First-principles data

1. m-hafnium oxide, C substitutional on O complexed with a Zr substitutional on Hf, charge +1, spin 1/2, on the O site with 3 Hf at a mean 2.08 Å, about C1 symmetry, nucleus: Hf with 7 O at 2.04 to 2.24 Å, 3.14 Å from the atom with the most spin: PBEsol on HSE06 geometries site spin magnetisation (Voronoi-cell integration) 0.012 electrons
2. HfZrO4 (space group Pc), C on O's site next to Ta on Hf's site, polar orthorhombic phase, Hf and Zr in alternate (001) planes, charge 0, spin 1/2, on the O site with 2 Hf and 1 Zr at a mean 2.11 Å, about C1 symmetry, nucleus: Zr with 6 O at 2.04 to 2.30 Å and 1 C at 2.26 Å, 2.26 Å from the atom with the most spin: PBEsol on HSE06 geometries (remark: this charge is never the stable one) site spin magnetisation (Voronoi-cell integration) 0.009 electrons
3. 4H-SiC (space group P63mc), C on Si's site next to Sc on Si's site, 4H polytype, charge 0, spin 1/2, on the hexagonal site of Si and the quasi-cubic site of Si, about Cs symmetry, nucleus: Si with 4 C at 1.87 to 1.89 Å, 1.87 Å from the atom with the most spin: r²SCAN on HSE06 geometries site spin magnetisation (Voronoi-cell integration) 0.003 electrons
4. diamond cubic silicon (space group Fd-3m), substitutional Au dopant complexed with a substitutional Se dopant, charge +1, spin 1, about C3v symmetry, nucleus: Si with 3 Si at 2.33 to 2.34 Å and 1 Au at 2.40 Å, 2.4 Å from the atom with the most spin, mean of 3 alike: PBEsol on HSE06 geometries (remark: the ground state is unsure) site spin magnetisation (Voronoi-cell integration) 0.211 electrons
5. hexagonal lanthanum oxide, N substitutional on O complexed with a N substitutional on O, charge -1, spin 1/2, on the O site with 6 La at a mean 2.73 Å and the O site with 4 La at a mean 2.39 Å, about Cs symmetry, nucleus: La with 6 O at 2.35 to 2.74 Å and 1 N at 2.74 Å, 2.74 Å from the atom with the most spin, mean of 2 alike: r²SCAN on HSE06 geometries (remark: this charge is never the stable one) site spin magnetisation (Voronoi-cell integration) 0.011 electrons
6. rutile (titanium dioxide), Rh substitutional on Ti, charge +2, spin 3/2, about C2 symmetry, nucleus: Rh with 6 O at 1.82 to 1.97 Å, part of the defect and with the most spin: r²SCAN on HSE06 geometries (remark: the ground state is unsure) site spin magnetisation (Voronoi-cell integration) 1.281 electrons
7. monoclinic ZrO2 (space group P21/c), Mo on Zr's site, charge 0, spin 1, about C1 symmetry, nucleus: Mo with 7 O at 2.02 to 2.21 Å, part of the defect and with the most spin: DD-PBE0 on HSE06 geometries site spin magnetisation (Voronoi-cell integration) 1.618 electrons
8. zinc-blende Si<sub>0.5</sub>Ge<sub>0.5</sub>, Y substitutional on Si, an ordered alloy, charge 0, spin 1/2, about Cs symmetry, nucleus: Si with 4 Ge at 2.39 to 2.40 Å, 5.5 Å from the atom with the most spin, mean of 3 alike: DFT-HSE06 (remark: sensitive to the k-mesh) site spin magnetisation (Voronoi-cell integration) 0.030 electrons, spin-up minus spin-down s occupation in the atom's PAW sphere 0.003 electrons, p contribution to the site's PAW-sphere spin magnetisation 0.012 electrons
9. wurtzite gallium nitride, Cd substitutional on Ga complexed with an In substitutional on Ga, charge +1, spin 1, about C1 symmetry, nucleus: Ga with 4 N at 1.93 to 1.94 Å, 3.89 Å from the atom with the most spin: PBEsol on HSE06 geometries site spin magnetisation (Voronoi-cell integration) 0.000 electrons
10. alpha-Al2O3 (space group R-3c), F on O's site next to Zn on Al's site, charge -1, spin 1/2, about C1 symmetry, nucleus: F with 2 Al at 1.75 to 2.10 Å and 1 Zn at 2.06 Å, part of the defect, 2.06 Å from the atom with the most spin: DFT-HSE06 (remark: this charge is never the stable one) site spin magnetisation (Voronoi-cell integration) 0.153 electrons, spin-up minus spin-down s occupation in the atom's PAW sphere 0.018 electrons, p contribution to the site's PAW-sphere spin magnetisation 0.057 electrons
11. α-quartz silica (space group P3<sub>2</sub>21), Re substitutional on Si, charge +1, spin 1, about C2 symmetry, nucleus: Si with 4 O at 1.59 to 1.66 Å, 3.24 Å from the atom with the most spin, mean of 2 alike: PBEsol on HSE06 geometries site spin magnetisation (Voronoi-cell integration) 0.010 electrons